DFT results

crystal; space group; case; method; result
ordered InP0.6Sb0.4; Imm2, No. 44; -; PET-OMAD-S (machine-learned potential); average volume per atom 28.7 Å^3/atom
anti-CdI2-type Ta2C; -; (10-10) surface, 13.4 Å thick film; optB86b-vdW; vacuum work function 3.93 eV